Computed values

[PBEsol on HSE06 geometries] gallium phosphide, tin incorporated on the phosphorus sublattice (Sn(P)), charge 0, spin 1/2, about C1 symmetry, nucleus: P with 4 Ga at 2.33 to 2.37 Å, 3.97 Å from the atom with the most spin (remark: the isotropic part lacks core polarization; in a test radical the isotropic part was over 25% off the all-electron value): ³¹P isotropic hyperfine interaction a_iso = 17.7 MHz, ³¹P dipolar HFC A_dip (A∥ = A_iso + 2A_dip) = 11.9 MHz